DFT results

compound & space group & case & functional & HSE06 starting-point band gap for G0W0 [eV] \\
\hline
ScV2O6 & Cm & - & DFT (HSE06) & 1.99 \\
SnVO4 & I41md, No. 109 & start: HSE06 & DFT (HSE06) & 2.79 \\
Y3VO6 & R-3 & - & DFT (HSE06) & 3.11 \\
TiVO4 & C2221, No. 20 & - & DFT (HSE06) & 1.59 \\
grattarolaite (Fe3O3(PO4)) & - & - & DFT (HSE06) & 3.81 \\
SrV3O8 & C2/m, No. 12 & - & DFT (HSE06) & 2.41 \\
Mg2VO3 & P-3m1, No. 164 & start: HSE06 & DFT (HSE06) & 3.14 \\
ZnMnTi2O6 & R3, No. 146 & - & DFT (HSE06) & 3.46 \\
VSi2O6 & C2/c, No. 15 & - & DFT (HSE06) & 2.64 \\
Bi2CuFeO6 & R3, No. 146 & - & DFT (HSE06) & 1.25 \\
MgMnTi2O6 & R3, No. 146 & - & DFT (HSE06) & 3.50 \\
NaFeF3 & Cmcm & start: HSE06 & DFT (HSE06) & 3.77 \\
FeO & C2/c & start: HSE06 & DFT (HSE06) & 2.28 \\
Zn2V3O8 & P63mc, No. 186 & - & DFT (HSE06) & 2.41 \\
Rb2NaCrF6 & Fm-3m, No. 225 & - & DFT (HSE06) & 5.85 \\
MgNi4O8 & R-3m, No. 166 & - & DFT (HSE06) & 1.95 \\